Ta₂VO₆ (Cm) / hybrid DFT (HSE06) / theoretical band gap 0.84 eV
CuIrS₂(110) surface (P2₁/m), 12.2 Å film / hybrid DFT (HSE06) / theoretical band gap 1.73 eV
Y2BiSbO6 (R3) / DFT (PBEsol) / theoretical band gap 2.80 eV
AgCuAl4 (P3m1), (11-20) surface, 8.5 Å film / HISS / theoretical band gap 0.00 eV
Sr₆PtBi₂(101̄0) surface (P6̄2m), 7.6 Å film / r²SCAN+SOC / theoretical band gap 0.00 eV
Sc4AsSe3 (I4/mmm) / DFT (r2SCAN) / theoretical band gap 0.00 eV
SrPdIn4 (P21/m), (100) surface, 13.2 Å film / DFT (r2SCAN) / theoretical band gap 0.00 eV
YPt₄Ge(001) surface (Pmma), 20.5 Å film / hybrid DFT (HSE06) / theoretical band gap 0.00 eV
Pt₃NiAl₅(112̄0) surface (P3m1), 6.2 Å film / hybrid DFT (HSE06) / theoretical band gap 0.00 eV
ordered Cd₀.₅Hg₀.₅S(100) surface (P4̄m2), 18.6 Å film / DFT-LDA / theoretical band gap 0.51 eV
CsCdTlCl₆(112̄0) surface (P312), 13.6 Å film / SCAN+rVV10 / theoretical band gap 2.43 eV
CsPbTlBr6 (P312) / HSEsol+SOC / theoretical band gap 2.20 eV
Pd₄Au₅(100) surface (I4/mmm), 8.5 Å film / DFT-LDA / theoretical band gap 0.00 eV
WMn₂Si(110) surface (Fm3̄m), 10.1 Å film / HISS / theoretical band gap 0.00 eV
TaNb₅C₃Se₆ (Cm) / rVV10 / theoretical band gap 0.00 eV
MgCoGe (P4/nmm), (100) surface, 5.8 Å film / hybrid DFT (HSE06) / theoretical band gap 0.00 eV
wurtzite CdO (P63mc), (10-10) surface, 12.6 Å film / DFT-LDA / theoretical band gap 0.23 eV [observed: bulk CdO (Fm-3m): optical gap = 2.5 eV (direct)]
Y₅AgIn₄(101) surface (P4/mmm), 10.5 Å film / hybrid DFT (HSE06) / theoretical band gap 0.00 eV
ordered In₀.₈Al₀.₂Sb (I4̄m2) / DFT (r2SCAN) / theoretical band gap 0.37 eV
LaAuCu₂, (112̄0)-oriented slab, about 9 Å thick (on the ordered crystal's own axes) / DFT (PBEsol) / theoretical band gap 0.00 eV
InAl2P2As (P63mc) / hybrid DFT (HSE06) / theoretical band gap 1.54 eV
InCrO₂(112̄0) surface (R3̄m), 7.5 Å film / hybrid DFT (HSE06) / theoretical band gap 0.00 eV
ScZr₄Cu(110) surface (P4/mmm), 8.9 Å film / r²SCAN+SOC / theoretical band gap 0.00 eV
Y₃RhNi(010) surface (P2₁/m), 3.9 Å film / HISS / theoretical band gap 0.00 eV
Pb₆SeS₅ (P6̄2m) / r²SCAN0 / theoretical band gap 1.06 eV
TaRh₃, (0001)-oriented slab, about 11 Å thick, with Cu for the outermost Rh / SOGGA / theoretical band gap 0.00 eV
RbBrF₂(112̄0) surface (R3̄m), 6.8 Å film / N12 / theoretical band gap 2.95 eV
Rb₂Cd₂OSe₂ (C2/m) / HISS / theoretical band gap 2.78 eV
CsRbCd₂Sb₂ (P4mm) / DFT (r2SCAN) / theoretical band gap 0.00 eV
LaPdAuSn₂ (P2₁/m) / hybrid DFT (HSE06) / theoretical band gap 0.00 eV
Hf2S3Te (Pm) / r²SCAN+D3(BJ) (remark: doubtful: the gap is so narrow that the bands may be crossed or inverted) / theoretical band gap 0.14 eV
Ag5Al6 (C2/m), (100) surface, 9.3 Å film / hybrid DFT (HSE06) / theoretical band gap 0.00 eV